Simulation summary

Calculations on fluorine incorporated on the oxygen sublattice (next to 3 Ir) in MoIr3O8 [No. 148] (1/16 substitution) with DFT (PBEsol) yield a substitution energy of 0.58 eV.
With HSE06 hybrid DFT, we obtain for oxygen incorporated on the nitrogen sublattice (site 4 of 5) in HfZr6C2N5 [No. 44] (1/10 substitution) a substitution energy of -1.54 eV.
Calculations on silver incorporated on the palladium sublattice (5-fold site) in LaPd2SbP [No. 67] (1/12 substitution) with MACE-MPA-0 (machine-learned potential) yield a substitution energy of 1.42 eV.
With DFT (PBEsol), we obtain for silicon incorporated on the germanium sublattice in Y6ZnGeN8 [No. 111] (1/4 substitution) a substitution energy of -1.90 eV.
With SevenNet-0 (machine-learned potential), we obtain for As substituting for Mn (11-fold site) in Mn2Ge [P63/mmc] (1 in 24) a substitution energy of 1.29 eV.
Calculations on lutetium incorporated on the strontium sublattice in orthorhombic SrCuO2 (1/8 substitution) with HSE06 hybrid DFT (remark: doubtful: the cells may differ in a second way, such as a distortion that only some of them made, so their differences needn't come from the stated change) yield a substitution energy of -1.61 eV.
Calculations on indium incorporated on the aluminum sublattice (site 2 of 3) in TaIr4Al5 [No. 123] (1/20 substitution) with r2SCAN meta-GGA yield a substitution energy of 1.69 eV.
Calculations on tungsten incorporated on the titanium sublattice in TiAg4 [No. 12] (1/6 substitution) with optB88-vdW (remark: doubtful: it includes the strain energy of another functional's geometry) yield a substitution energy of 3.31 eV.
Calculations on lithium incorporated on the copper sublattice in PtCu3 [No. 221] (1/24 substitution) with DFT (PBEsol) yield a substitution energy of -0.50 eV.
With BLYP, we obtain for lanthanum incorporated on the scandium sublattice in ScNbC2 [No. 194] (1/8 substitution) (remark: doubtful: it includes the strain energy of another functional's geometry) a substitution energy of 3.86 eV.
Calculations on manganese incorporated on the iron sublattice in KLaFe2O6 [No. 123] (1/8 substitution) with DFT (PBEsol) yield a substitution energy of -1.11 eV.
With r2SCAN+D3(BJ)-ATM+SOC, we obtain for Ca substituting for Ba in Ba2SrS3 [P-3m1] (1 in 18) (remark: doubtful: it includes the strain energy of another functional's geometry) a substitution energy of 0.32 eV.
Calculations on bismuth incorporated on the germanium sublattice in chalcopyrite-type zinc germanium phosphide (1/16 substitution) with r2SCAN meta-GGA (remark: doubtful) yield a substitution energy of 2.13 eV.
With DFT (PBEsol), we obtain for aluminum incorporated on the nickel sublattice in MgNi2P2 [No. 139] (1/10 substitution) a substitution energy of 1.48 eV.
Calculations on bismuth incorporated on the selenium sublattice in Ge2SSe [No. 156] (1/9 substitution) with rVV10 yield a substitution energy of 1.53 eV.
Calculations on selenium incorporated on the antimony sublattice in InAl3P2Sb2 [No. 35] (1/8 substitution) with DFT-LDA (remark: doubtful: it includes the strain energy of another functional's geometry) yield a substitution energy of -0.47 eV.